Compound	Symmetry	Theory	CIELAB lightness	CIELAB a*	Yellowness (b*)	C*
Au₆Zn₈Sn	R-3, no. 148	r²SCAN	85	2	-1	2
La₅In₄Ge	P4/mmm, no. 123	r²SCAN	82	-2	2	3
Sc₂PdGa	Fm-3m, no. 225	r²SCAN	66	-1	0.00	1
LaZnGa₂	Cmcm, no. 63	r²SCAN	83	-2	3	4